We ran rev-vdW-DF2 on the reaction Rh(MeCp)(chd)(g) + 12 O2(g) → Rh(s) + 12 CO2(g) + 15/2 H2(g) (chd: 1,3-cyclohexadiene) (remark: this method missed its lab check, putting depositions too far uphill) and found that its reaction energy from total electronic energies is -47.49 eV, its Gibbs free energy of reaction at 200 °C and 1 bar partial pressure of each gas is -51.96 eV, its Gibbs free energy of reaction at 300 °C and 1 bar partial pressure of each gas is -52.69 eV and its Gibbs free energy of reaction at 400 °C and 1 bar partial pressure of each gas is -53.44 eV.
When a surface Al atom (bonded to 5 O, and to S of the adsorbate; level with the adsorbate-free surface's top heavy atom) beside reacted EtSH (split into C2H5S (on Al) and H (on O)) on bare α-Al2O3(1-102) (coverage 0.82 per nm²) is calculated with HSE06 ΔSCF on r2SCAN+rVV10 geometries (remark: its lab check passed, but had no case like this; other products may be lower), the Al 2p3/2 core-level shift with respect to the substrate line is -0.22 eV.